Calculated properties

Calculations on As on N's site next to Sc on Ga's site in wurtzite GaN (P63mc) (charge +2, spin 1, about Cs symmetry, nucleus: Ga with 4 N at 1.95 to 1.96 Å, 3.51 Å from the atom with the most spin) with PBEsol on HSE06 geometries (remark: the isotropic part lacks core polarization) yield an A_iso(⁶⁹Ga) of -10.1 MHz and a ⁶⁹Ga anisotropic hyperfine parameter b (A∥ = a + 2b) of -0.54 MHz.

Calculations on the V_O–Be_Ga center in β-Ga2O3 (charge 0, spin 1/2, on the Ga site with 4 O at a mean 1.84 Å and the O site with 3 Ga at a mean 1.91 Å, about Cs symmetry, nucleus: Ga with 4 O at 1.83 to 1.86 Å, 3.31 Å from the atom with the most spin, mean of 2 alike) with HSE06 (remark: this charge is never the stable one; the isotropic part lacks core polarization) yield an A_iso(⁶⁹Ga) of 76.6 MHz and a ⁶⁹Ga anisotropic hyperfine parameter b (A∥ = a + 2b) of 1.72 MHz.